DFT results

orthorhombic As1 Hg1 K1 Na1 Sb1 Sr1 [Pmc21, orthorhombic]
functional: r2SCAN with spin-orbit coupling
CB-edge spin splitting Δc from r2SCAN: 16 meV
r2SCAN k-linear spin-splitting coefficient at the CBM: 1.14 eV Å
Rashba contribution to the spin texture at the conduction band edge (r2SCAN): 88 %
proportion of conduction band edge spin polarization along one axis, r2SCAN meta-GGA: 82 %
r²SCAN-calculated overall uniaxial share of spin polarisation at the conduction band edge: 82 %
valley splitting energy at the top of the valence band with the r2SCAN meta-GGA: 0.000 meV